[HSE06-D3(BJ)//r2SCAN+rVV10 with a ωB97M-V cluster correction] amorphous SiO2 with 4.1 × 10¹⁴ OH groups/cm², reaction O-H* + SiH3(NsBu2) → O-SiH3* + HNsBu2 (first ligand exchange; NsBu2 = di-sec-butylamido), 1.45 nm² cell (remark: not checked against measurements; one patch of a glass that a learned potential made): ΔE_ads of the pre-reaction complex (negative when bound) = -1.12 eV, ΔE_rxn (separated reactants → separated products) = -0.72 eV, relative energy of the adsorbed product state before desorption (separated reactants = 0) = -1.51 eV, energy cost of releasing the product molecule from the surface into the gas phase = 0.79 eV